| Compound | Space group | Case | Functional | Remark | Result |
|---|---|---|---|---|---|
| bare (-111) surface of monoclinic ZrO2 | - | surface O atom (bonded to 2 Zr, and to C of the adsorbate; 0.1 Å above the adsorbate-free surface's top heavy atom) beside intact adsorbed W(CO)6, surface coverage 0.75 nm⁻² | r2SCAN on r2SCAN+rVV10 geometries | - | Bader charge of O (ground state) -1.31 e; Bader charge of O (with the core hole, counting its charge) -0.79 e |
| Sn solutes at the coherent Σ3 (112) twin, tilt axis [1-10], in bcc W | - | occupying W lattice sites, 1.36 solutes per nm² | LAK + Landauer transport | the same calculation in r2SCAN missed its lab check on pure metals' clean boundaries; the functionals differ widely on the added resistance; may not be converged | specific resistance added to the clean boundary's 0.33 fΩ m²; specific resistance 1.43 fΩ m²; mean electron reflection probability 51.2 %; Landauer conductance per area 0.3571 ×10¹⁵ S/m² |
| reactant complex of the gas-phase ligand exchange SiF4 + Si(CH3)3(N(CH3)2) → SiF3N(CH3)2 + SiF(CH3)3 | - | S = 0 | PW6B95-D3(BJ)//ωB97X-D3(BJ) | not checked against measurements | enthalpy at 298 K relative to the separated reactants -34.8 kJ/mol |
| melt-quenched amorphous InGaZnO4 (quench rate 270 K/ps) | - | Ga atom (bonded to 4 O; to 5 O without the defect; 1.95 Å from the defect) at an O vacancy (charge +2; the missing O was bonded to 1 In and 2 Ga; nearest metals Ga at 2.0 Å, In at 2.1 Å, In at 2.8 Å, Ga at 3.0 Å and Ga at 3.1 Å) | r2SCAN meta-GGA | such values missed their lab check; a learned potential made the glass | quadrupole coupling C_Q of ⁷¹Ga -20.0 MHz; field-gradient asymmetry η 0.70 |
| beta-Ga2O3 | - | Zn_{Ga}–Ge_{Ga} complex, charge +1, spin 1/2, on the Ga site with 4 O at a mean 1.84 Å and the Ga site with 4 O at a mean 1.84 Å, about C1 symmetry, nucleus: Ga with 4 O at 1.82 to 1.87 Å, 3.23 Å from the atom with the most spin | HSE06 hybrid DFT | - | net spin on the atom (in its Voronoi cell) -0.003 electrons; net s spin on the atom (in its PAW sphere) -0.001 electrons; net p spin on the atom (in its PAW sphere) -0.003 electrons; net d spin on the atom (in its PAW sphere) 0.001 electrons |
| Cl-terminated Si(100)-(2×1), one Cl per dimer atom | - | etch step (*O)2(*SiCl)SiCl + Cl(g) → (*O)2SiCl2 + *SiCl• (Cl• breaking the Si-Si dimer bond; O inserted in two of its back bonds), 1.18 nm² surface cell | r2SCAN+rVV10 | this method missed its lab check on barriers; a lower path may exist; its electronic state is in doubt; semilocal DFT tends to lower or remove radicals' barriers | reverse barrier 2.15 eV |
| rutile TiO2 | P42/mnm | Ta on Ti's site, charge +1 | r2SCAN meta-GGA | - | Bader charge of O (mean over 6 atoms 2.0 Å from the defect's centre) -1.20 e; Bader charge of Ti (mean over 2 atoms 3.0 Å from the defect's centre) 2.34 e; Bader charge of O (mean over 6 atoms 3.5 Å from the defect's centre) -1.17 e; Bader charge of O (one atom 3.6 Å from the defect's centre) -1.17 e; Bader charge of Ti (one atom 4.6 Å from the defect's centre) 2.34 e; Bader charge of O (mean over 3 atoms 4.6 Å from the defect's centre) -1.16 e |
| splitting of chemisorbed SiHF2 into adsorbed SiF2 and a hydrogen adatom on Si-terminated Mo5Si3(110) | - | - | RPBE//rev-vdW-DF2 | - | activation barrier from the adsorbed reactant 0.82 eV |
| elementary step SiI3OCH(CH3)2* → SiI2OCH(CH3)2* + I* at the Si/Ti-terminated (0001) surface of Ti5Si3 | - | - | optB88-vdW//rev-vdW-DF2 | not checked against measurements; the program warned about an electronic state; an adsorbate has partly split | reaction energy (each species adsorbed separately) -2.29 eV |
| V_O near the Al2O3/InAs(001) interface (In-terminated InAs) | - | 3.2 Å into the amorphous Al2O3 from interface 2, the lower cation-terminated (001) face of InAs against Al2O3, at a site bonded to 3 Al | HSE06 hybrid DFT | one site in one model; one charge is only metastable; a nearby site is lower; a lower state of another sort isn't counted; this method missed its lab check | transition level above valence band of InAs (+1/0) 0.64 eV; transition level below conduction band of InAs (+1/0) -0.40 eV; transition level above valence band of amorphous Al2O3 (+1/0) 2.62 eV; transition level below conduction band of amorphous Al2O3 (+1/0) 2.82 eV |
| the intermediate in the aqueous cleavage of the Al-N bond of AlF2(H2O)-NHAl(OH)2(H2O) (a cluster model of AlN) by HCl | - | 3 further explicit waters, etchant at 1 mol/L, its parts already together, a path on which the metal first binds the new group; at this point: with the bond whole and a new group other than water on the metal | B3LYP-D4/C-PCM | - | Al-N distance (bond to the leaving group) 1.988 Å; Al-Cl distance (new bond) 2.351 Å; angle between the new bond and the bond to the leaving group 94 degrees |
| the aqueous conversion of [VO(H2PO4)(H2O)4]⁺ (distorted octahedral, doublet, ligand bound by 1 phosphoryl O, protonated at phosphoryl O ×2) to [VO(H2PO4)(H2O)3]⁺ (square pyramidal, doublet, ligand bound by 1 phosphoryl O, protonated at phosphoryl O ×2) | - | balanced by liquid water; ligand, in any protonation state: phosphate | LC-ωPBE-D3(BJ)/SMD//B3LYP-D4 with no outer waters | not checked against measurements | standard Gibbs energy change at 25 °C 2.9 kJ/mol |